| Formula | System | Method | Central atom–ligand distance d(Cu–N) [Å] | Distance between Cu and S [Å] | N–Cu–N angle [deg] | Smallest N–Cu–S bond angle [deg] | max. bond angle N-Cu-S [deg] |
|---|---|---|---|---|---|---|---|
| gaseous Cu(nacnac)(SMe2) | name: (dimethyl sulfide)(N,N'-dimethyl-2,4-pentanediiminato)copper | ωB97X-D3(BJ) | 1.952 | 2.195 | 102 | 126 | 131 |